DFT results

Calculations on Rb2ZrF6 (rubidium hexafluorozirconate) (P-3m1) with r2SCAN+D4 yield a highest zone-center phonon frequency with LO-TO splitting of 585 cm^-1.

With r2SCAN+U, we obtain for FeSb2O4 (P42/mbc) (remark: with HSE06's ε∞) a highest zone-center phonon frequency with LO-TO splitting of 731 cm^-1.

Calculations on Li2ZrF6 (dilithium hexafluorozirconate) (P-31m) with RPBE yield a highest zone-center phonon frequency with LO-TO splitting of 576 cm^-1.

With revPBE, we obtain for orthorhombic diantimony trisulfide (remark: it relaxed far from the starting structure) a highest zone-center phonon frequency with LO-TO splitting of 345 cm^-1.

In experiments on AlP (F-43m), the zone-centre LO phonon is 15.03 THz. Calculations on zinc-blende aluminum monophosphide (F-43m) with PBE0 yield a highest zone-center phonon frequency with LO-TO splitting of 507 cm^-1 and a zone-centre longitudinal optic mode frequency of 507 cm^-1.

Calculations on 1T-titanium(IV) selenide with optB86b-vdW (remark: the same as without the splitting, since it is a metal in optB86b-vdW) yield a highest zone-center phonon frequency with LO-TO splitting of 297 cm^-1.

With PBE0, we obtain for orthorhombic aluminium tungstate a highest zone-center phonon frequency with LO-TO splitting of 1081 cm^-1.

With BLYP, we obtain for CoTiO3 (R-3) a highest zone-center phonon frequency with LO-TO splitting of 658 cm^-1.

Experimentally, CdF2 (Fm-3m) has a zone-centre LO phonon of 381 cm⁻¹ (fluorite, far-IR reflectance). With RPBE, we obtain for cubic cadmium difluoride a highest zone-center phonon frequency with LO-TO splitting of 342 cm^-1 and a zone-centre longitudinal optic mode frequency of 342 cm^-1.

Calculations on hcp zinc metal with revPBE+D3 (remark: the same as without the splitting, since it has no polar mode) yield a highest zone-center phonon frequency with LO-TO splitting of 192 cm^-1.

With DFT-PBE, we obtain for Ti2InC MAX phase (remark: the same as without the splitting, since it is a metal in PBE) a highest zone-center phonon frequency with LO-TO splitting of 624 cm^-1.

With DFT (LDA), we obtain for EuPd2Si2 (I4/mmm) (remark: the same as without the splitting, since it is a metal in LDA) a highest zone-center phonon frequency with LO-TO splitting of 385 cm^-1.

Calculations on α-Li2IrO3 (C2/m) with BEEF-vdW (remark: the same as without the splitting, since it is a metal in BEEF-vdW) yield a highest zone-center phonon frequency with LO-TO splitting of 575 cm^-1.

Measurements on Sn (Fd-3m) find a zone-centre LO phonon of 200 cm⁻¹ (298 K, semiconducting form). Calculations on alpha-Sn (Fd-3m) with PET-OMAD, harmonic, on a structure that the potential relaxed and DFT didn't (remark: the same as without the splitting, since it has no polar mode) yield a highest zone-center phonon frequency with LO-TO splitting of 183 cm^-1.

Calculations on spinel zinc cobaltite with DFT-PBE yield a highest zone-center phonon frequency with LO-TO splitting of 673 cm^-1.

With PBE+U, we obtain for perovskite terbium manganite a highest zone-center phonon frequency with LO-TO splitting of 637 cm^-1.